First-principles data

trigonal Zn2ZrTiTe6 (P-3m1, No. 164) by r²SCAN+rVV10 -> magnetic moment per atom 0.00 μB per atom
Sc2GaN3 (P3m1) by DFT (r2SCAN) -> mean atomic volume 11.4 Å³ per atom
hexagonal BiNb2O7 (P6_3/mmc, No. 194) by r²SCAN+rVV10 -> mean atomic volume 14.4 Å³ per atom
YFe2SiC (Cmcm) by DFT-PBEsol -> ρ 6.29 g cm⁻³, decomposition energy ΔE_d (compound minus competing phases) -27 meV/atom, total density of states (TDOS) at E_F 0.78 per eV per atom
Cu2VS2 (P-1) by r²SCAN+rVV10 (remark: the magnetic order is undecided) -> magnetic moment per atom 0.37 μB per atom
Fe3Ni (Fm-3m) by DFT (r2SCAN) -> heat of formation -0.04 eV per atom
monoclinic InRhTiO5 (P2_1/c, No. 14) by DFT (r2SCAN) -> ρ 6.43 g cm⁻³, decomposition energy ΔE_d (compound minus competing phases) 25 meV/atom, crystal binding energy relative to isolated atoms 5.42 eV per atom
Cd2O(OH)F (C2/m) by hybrid DFT (HSE06) -> calculated minimum direct band gap 1.52 eV, calculated E_g (with SOC) 1.51 eV
orthorhombic HfGe (Cmcm, No. 63), spin-unpolarized by DFT (r2SCAN) -> ρ 11.51 g cm⁻³, crystal binding energy relative to isolated atoms 5.79 eV per atom, total density of states (TDOS) at E_F 0.30 per eV per atom
orthorhombic IrV2O6 (Cmmm, No. 65) by DFT (r2SCAN) -> ρ 7.16 g cm⁻³, decomposition energy ΔE_d (compound minus competing phases) 36 meV/atom, crystal binding energy relative to isolated atoms 5.77 eV per atom, total density of states (TDOS) at E_F 0.33 per eV per atom
monoclinic Cr2ZrSe5 (C2/m, No. 12) by r²SCAN+rVV10 -> mean atomic volume 21.7 Å³ per atom
ZrTa2Zn (P4mm) by DFT (r2SCAN) -> heat of formation -0.10 eV per atom
BiFe4SbO9 (Pmc21) by r²SCAN+U -> mean atomic volume 13.5 Å³ per atom
AgPbSnSbTe4 (Pmmm), (012) surface by DFT (r2SCAN) -> surface energy γ 0.20 J m⁻²
cubic MoMn(111) (Fd-3m, No. 227) by DFT (r2SCAN) -> electron work function 3.70 eV
tetragonal Zr3TaWN3(001) (P4/nmm, No. 129) by DFT (r2SCAN) -> surface energy γ 1.50 J m⁻²